{"formula": "clean (111) surface of rhodium", "case": "surface Rh atom (bonded to 9 Rh, and to Sn of the adsorbate; level with the adsorbate-free surface's top heavy atom) beside reacted Sn(NMe2)4 (split into C6H18N3Sn (on Rh) and C2H6N (on Rh)), at a coverage of 1.01/nm²", "xc": "r²SCAN ΔSCF on r²SCAN+rVV10 geometries", "remark": "its lab check passed, but had no case like this; other products may be lower", "EB(Rh 3d5/2) (EF = 0, calibrated to one experimental line) [eV]": 307.03, "binding energy offset of the rhodium 3d5/2 photoemission peak from the substrate's own peak [eV]": -0.19, "Rh 3d5/2 initial-state shift vs. the substrate line [eV]": -0.39, "final-state term of ΔEB(Rh 3d5/2) relative to the substrate peak [eV]": 0.20}
{"formula": "amorphous In-Ga-Zn-O (In:Ga:Zn = 2:3:1)", "case": "O atom (neighbours Ga at 1.94 Å (which has 6 O), Ga at 1.97 Å (5 O), In at 2.06 Å (5 O); 2.81 Å from the defect) at an O vacancy (charge 0; the missing O was bonded to 2 In and 1 Ga; nearest metals In at 2.2 Å, In at 2.3 Å, Ga at 2.9 Å, In at 3.0 Å and Zn at 3.4 Å)", "xc": "r²SCAN ΔSCF", "remark": "not checked against measurements; a learned potential made the glass; it may ionize in a larger cell", "O 1s binding energy relative to the average for oxygen in the defect-free film [eV]": -0.54}
{"formula": "Si3N4-on-silicon system with (001) substrate orientation", "case": "Si atom (bonded to 1 H at 1.48 Å and 3 Si at 2.31 to 2.34 Å; bonded to the added H; 5.4 Å into the Si from the interface) at a Si vacancy with added 2 H (charge -1; spin moment 1 μB; 4.3 Å into the Si from the interface) in a stack", "xc": "HSE06", "remark": "one small model of the interface", "IAO-derived net atomic charge q(Si) in the ground state [e]": 0.09}
{"formula": "Sc-doped layered hexagonal GaN (16.7% of cation sites, layers held flat)", "case": "-1% biaxial strain relative to the wurtzite phase's (0001) plane, one Ga40Sc8N48 SQS cell", "xc": "GGA-PBEsol", "remark": "not checked against measurements", "ΔE vs. wurtzite film [meV per formula unit]": 480.7}
{"formula": "Ba3Hf2O7", "sg": "#139", "xc": "DD-PBE0 on r²SCAN+rVV10 geometries", "computed VBM–CBM gap [eV]": 5.7}
{"formula": "gaseous SiFCl2Br", "case": "name: bromodichlorofluorosilane", "xc": "B2GP-PLYP-D3(BJ)//ωB97X-D3(BJ)", "remark": "not checked against measurements", "adiabatic electron affinity (AEA) [eV]": 0.77, "vertical detachment energy of the anion [eV]": 2.79}
{"formula": "relaxed Si0.5Ge0.5(001) capped with SiO2", "case": "Si atom (bonded to 2 O at 1.62 to 1.65 Å, 1 Si at 2.37 Å and 1 Ge at 2.44 Å; 1.0 Å into the Si0.5Ge0.5 from the interface) in a stack", "xc": "r²SCAN ΔSCF on HSE06 geometries", "remark": "atoms' shifts narrowly missed their lab check; one small model of the interface; the alloy is an ordered stand-in; the frozen core made Si's shifts 12% too large in test molecules", "Si 2p XPS peak shift toward higher binding energy from the average position inside the Si0.5Ge0.5 [eV]": 1.97}
{"formula": "the third transition state in the aqueous cleavage of the Si-O bond of Si(OH)F2-OH by acid hydrolysis with H3O⁺", "case": "3 further explicit waters, etchant at 1 mol/L, associative path; at this point: H transfer", "xc": "B3LYP-D4/C-PCM", "silicon–oxygen separation along the bond to the leaving group [Å]": 1.882, "magnitude of the unstable-mode frequency [cm⁻¹]": 257}
{"formula": "gaseous Rh(PH3)", "case": "name: (phosphine)rhodium", "xc": "ωB97M-V//ωB97X-D3(BJ)", "remark": "a ground state's spin is unsure; more diffuse functions might bind the anion more", "E(anion//anion) − E(anion//neutral) [eV]": -0.03}
{"formula": "gas-phase protolysis Ni(CH2CHCH2)Cp + N2H4 → Ni(CH2CHCH2)(NH2NH) + CpH", "xc": "transition-state theory with Eckart tunneling on PBE0-D3(BJ)//ωB97X-D3(BJ)", "remark": "the same calculation in ωB97M-V missed its lab check on rates", "base-10 logarithm of the limiting high-pressure rate constant k∞ in cm³ molecule⁻¹ s⁻¹ at 100 °C": -27.7, "base-10 logarithm of the limiting high-pressure rate constant k∞ in cm³ molecule⁻¹ s⁻¹ at 200 °C": -24.9, "base-10 logarithm of the limiting high-pressure rate constant k∞ in cm³ molecule⁻¹ s⁻¹ at 300 °C": -23.0, "base-10 logarithm of the limiting high-pressure rate constant k∞ in cm³ molecule⁻¹ s⁻¹ at 400 °C": -21.6}
{"formula": "F-43m GaAs with [Ge_As] = 1.4×10²¹ cm⁻³ (6.25% of As sites)", "case": "periodic charge-neutral doping, pristine r2SCAN lattice constants, SOC not included", "xc": "TASK on r²SCAN geometries", "remark": "the same calculation in HSE06 missed its lab check", "ΔEBM (pristine host, rigid-band model, equal hole density) [eV]": 0.637, "Drude effective mass for an equal density of holes in the rigid bands of the undoped host [m0]": 0.425, "unscreened ħω_p (undoped host, rigid bands, same hole concentration) [eV]": 2.11}
{"formula": "extra Mg atom in fluorosilicate glass (SiOF) with 7% F", "case": "charge state 0, averaged over the lowest-energy site in each cell", "xc": "r²SCAN", "remark": "not checked against measurements; the glass is a bond-switching model", "solution energy with bulk magnesium as the reference state [eV]": 0.81, "solution energy relative to an isolated Mg atom [eV]": -0.90}
{"formula": "metal-insulator-metal stack (amorphous Ta2O5, TiN(001) electrodes, O excess of 5.2 atoms/nm²)", "case": "mean line of the regular O atoms 3 to 5.5 Å from the metal in the amorphous Ta2O5 in a stack", "xc": "PBEsol ΔSCF on r²SCAN geometries", "remark": "one small model of the interface; the oxide's binding energies are probably too high", "EB(O 1s) relative to EF, calibrated to one measured peak [eV]": 530.49}
{"formula": "p(2×2)-reconstructed Si(100) slab (initially adsorbate-free, tilted dimers) with H added at a surface density of 5.1 nm⁻²", "case": "recoil ejection of SiH from the surface, SiH recoiling as a unit along the outward normal, bound to the surface by 3 Si–Si bonds, its Si initially 1.39 Å below the uppermost atom, 1.18 nm² supercell at 0 K", "xc": "r²SCAN", "remark": "this method missed its lab check on differences between elements' cohesive energies", "single-point removal energy of neutral SiH with no geometry optimization [eV]": 6.97}
{"formula": "bare Ru(0001)", "case": "reaction Ti(NMe2)4 → Ti(NMe2)3* + NMe2* (Ti(NMe2)4 = tetrakis(dimethylamido)titanium) at a full inhibitor layer of (dimethylamino)trimethylsilane (bound by SiMe3(NMe2) → SiC5H14N* + ½ H2; 1.9 per nm²), 1.57 nm² cell", "xc": "rev-vdW-DF2//r²SCAN+rVV10", "remark": "not checked against measurements; the inhibitors move aside, over an unknown barrier", "reaction energy with the products still adsorbed, referenced to the separated reactants [eV]": 0.22}
{"formula": "self-supporting (101)-cut sheet of tetragonal anatase (I41/amd) TiO2 made up of 4 layers of cations", "case": "equilibrium in-plane lattice, per-area values based on the as-cut area, adsorbate-free", "xc": "one-shot HSE06 on r²SCAN+rVV10 orbitals and geometries", "remark": "not checked against measurements; one-shot gaps come out too wide in this compound; the k-mesh can miss a band edge", "electron affinity averaged over both surfaces [eV]": 4.12, "computed VBM–CBM gap (counting any surface states) [eV]": 4.3}